Calculated properties

1. orthorhombic Ti2TaCu3 [Pmmm]: HSE06 hybrid DFT (remark: doubtful: it relaxed to a cell whose proportions differ from the given one's by over 8%) lowest zone-center optical phonon frequency (negative if imaginary) 62.97 cm-1